DFT results

According to r²SCAN + a Boltzmann size-effect model, LuSi [Cmcm] ((101) top surface, current in that plane and perpendicular to [10-1], single crystal with fully diffuse surfaces) (remark: not checked against measurements; its bulk resistivity comes from a calculation that missed its lab check) has a thin-film resistivity at 295 K (5 nm thick) of 77.1 μΩ cm, a thin-film resistivity at 295 K (10 nm thick) of 53.4 μΩ cm and a thin-film resistivity at 295 K (20 nm thick) of 41.5 μΩ cm.
According to r²SCAN + a Boltzmann size-effect model, L12 Al3Sc ((110) single crystal, transport along [001], fully diffuse surface scattering (p = 0)) (remark: not checked against measurements; its bulk resistivity comes from a calculation that missed its lab check) has a thin-film resistivity at 295 K (5 nm thick) of 21.4 μΩ cm, a thin-film resistivity at 295 K (10 nm thick) of 14.1 μΩ cm and a thin-film resistivity at 295 K (20 nm thick) of 10.1 μΩ cm.
According to r²SCAN + a Boltzmann size-effect model, cubic YSn3 (grain-boundary-free, perfectly rough surfaces (p = 0), orientationally averaged) (remark: not checked against measurements; its bulk resistivity comes from a calculation that missed its lab check; the phonons aren't converged) has a thin-film resistivity at 295 K (5 nm thick) of 36.8 μΩ cm, a thin-film resistivity at 295 K (10 nm thick) of 32.2 μΩ cm, a thin-film resistivity at 295 K (20 nm thick) of 30.0 μΩ cm and a thin-film resistivity at 295 K (50 nm thick) of 28.8 μΩ cm.
According to r²SCAN + a Boltzmann size-effect model, tetragonal CaPd2P2 [I4/mmm] (J ⟂ [100] within the (001) surface plane, single crystal, Fuchs-Sondheimer-type diffuse surfaces with p = 0) (remark: not checked against measurements; its bulk resistivity comes from a calculation that missed its lab check) has a thin-film resistivity at 295 K (5 nm thick) of 51.7 μΩ cm, a thin-film resistivity at 295 K (10 nm thick) of 42.5 μΩ cm and a thin-film resistivity at 295 K (20 nm thick) of 36.8 μΩ cm.